r²SCAN+U gives rhombohedral Cr1 O6 Ru1 Sr2 (R-3) a density of 5.99 g/cm³ and an energy above competing phases of -69 meV/atom.
r²SCAN+rVV10 gives orthorhombic NdNbO<sub>4</sub> (neodymium niobate) (Cmc2<sub>1</sub>) a density of 6.33 g/cm³.
DFT (PBE) predicts that tetragonal Mn<sub>2</sub>PtSn (I-4m2) has a density of 11.13 g/cm³, an energy above competing phases of 148 meV/atom, a cohesive energy of 4.27 eV/atom and a states at Fermi level of 0.48 per eV per atom.
DFT (r2SCAN) gives monoclinic Au1 F5 Pd1 (Cm) a density of 5.92 g/cm³, a cohesive energy of 2.95 eV/atom and a states at Fermi level of 0.05 per eV per atom.
DFT (PBE) predicts that rocksalt lanthanum antimonide (Fm-3m) has a density of 6.16 g/cm³, an energy above competing phases of -217 meV/atom, a cohesive energy of 4.74 eV/atom and a states at Fermi level of 0.12 per eV per atom. Experimentally, LaSb (Fm-3m) has a cohesive energy of 913 kJ/mol (heats of formation).
DFT (r2SCAN) predicts that orthorhombic C1 Hf2 N4 (Immm) has a density of 6.85 g/cm³, an energy above competing phases of -46 meV/atom and a cohesive energy of 6.94 eV/atom.
r²SCAN+U gives orthorhombic Ag3 O13 U4 (Amm2) a density of 7.19 g/cm³, an energy above competing phases of 44 meV/atom and a states at Fermi level of 0.03 per eV per atom.
DFT (r2SCAN) predicts that U2FeP2 (P63/mmc) has a density of 10.30 g/cm³, an energy above competing phases of 134 meV/atom, a cohesive energy of 5.42 eV/atom and a states at Fermi level of 1.00 per eV per atom.